VCo4Be3 (#123) by r²SCAN → elongation of the equilibrium shape 1, flatness of the equilibrium shape 1.03, mean surface energy of the equilibrium shape 3.218 J/m², formation energy of a 5 nm particle -0.022 eV per atom, sphericity of the equilibrium shape 0.95
Rb3(CO3)F (#167) by r²SCAN → elongation of the equilibrium shape 1, flatness of the equilibrium shape 1.11, share of the equilibrium shape on its main form of face 51 %, mean surface energy of the equilibrium shape 0.25 J/m², formation energy of a 5 nm particle -2.085 eV per atom, sphericity of the equilibrium shape 0.90